Task: estimate the PBEsol result for Co2Fe3Ni2 (space group R3m) (on the lattice of Co2Pd3Ni2).
Answer: average nearest-neighbor distance ⟨d$_{NN}$⟩ 2.554 angstrom and average distance from the Fe site to its 12 nearest neighbors 2.608 angstrom

Q: What does r2SCAN give for BaMoPO₆ (space group P3̄1c, #163) (lattice fixed to that of BaMoAsO₆)?
A: The average nearest-neighbor distance ⟨d$_{NN}$⟩ is 1.887 angstrom and the average distance from the P site to its 6 nearest neighbors is 1.745 angstrom.